First-principles data

Calculations on CsPb2S2F [Cm] with at 0 K, r2SCAN yield a maximum r_ij^S of 42.61 pm/V, a clamped n³r along the optimal direction of 1108.5 pm/V and a maximum ratio of clamped n³r to the dielectric constant in the field direction of 21.26 pm/V. Calculations on trigonal F₁₂LuNa₃Sb₂ [P3] with at 0 K, r2SCAN yield a maximum r_ij^S of 6.80 pm/V, a clamped n³r along the optimal direction of 28.1 pm/V and a maximum ratio of clamped n³r to the dielectric constant in the field direction of 1.79 pm/V.